DFT results

Formula; Space group; Functional; Mean atomic volume [Å³ per atom]
SbBN2; R3m; PBEsol; 10